[DFT (PBE)] InAlBN₃ (P3m1): volume per atom = 10.8 A^3/atom